First-principles data

r2SCAN predicts that Y2Pt3Cu intermetallic in R-3m, rhombohedral has a shear modulus of 70 GPa and a Young's modulus of 183 GPa.
r2SCAN+rVV10 predicts that strontium zinc tungstate in P21/c, monoclinic has a shear modulus of 61 GPa and a Young's modulus of 163 GPa.
r2SCAN+rVV10 gives thallium mercury tin selenide (Tl2HgSnSe4) in I-42m, tetragonal a shear modulus of 15 GPa and a Young's modulus of 38 GPa.
r2SCAN predicts that Sc6Te2Se in C2/m has a shear modulus of 43 GPa and a Young's modulus of 109 GPa.
r2SCAN gives MoFe31Pd32 intermetallic in I4/mmm, tetragonal a shear modulus of 73 GPa and a Young's modulus of 193 GPa.
r2SCAN+rVV10 predicts that K2NaGaAs2 in Ibam has a shear modulus of 16 GPa and a Young's modulus of 39 GPa.
r2SCAN gives Pt4BeZn3 in P4/mmm a shear modulus of 79 GPa and a Young's modulus of 210 GPa.
r2SCAN predicts that niobium chromium carbide (Nb2Cr2C3) in R-3m, rhombohedral has a shear modulus of 57 GPa and a Young's modulus of 155 GPa.
r2SCAN predicts that La2Sn3 in P-1 has a shear modulus of 31 GPa and a Young's modulus of 78 GPa.
r2SCAN+U gives BaNiTeO6 in P312, trigonal a shear modulus of 48 GPa and a Young's modulus of 124 GPa.
r2SCAN predicts that barium strontium tantalum oxide (Ba3SrTa2O9) in P-3m1, trigonal has a shear modulus of 60 GPa and a Young's modulus of 152 GPa.
r2SCAN gives zinc orthoarsenite in Pbam, orthorhombic a shear modulus of 19 GPa and a Young's modulus of 52 GPa.
r2SCAN gives scandium molybdenum oxide (ScMoO4) in P-1, triclinic a shear modulus of 78 GPa and a Young's modulus of 205 GPa.
PBEsol predicts that yttrium iron gallium carbide (Y2Fe2Ga2C) in C2/m, monoclinic has a shear modulus of 57 GPa and a Young's modulus of 146 GPa.
r2SCAN predicts that Sc3Sb2S in P-3m1, trigonal has a shear modulus of 48 GPa and a Young's modulus of 120 GPa.
r2SCAN predicts that Ti8Mo2Rh intermetallic in C2/m, monoclinic has a shear modulus of 55 GPa and a Young's modulus of 148 GPa.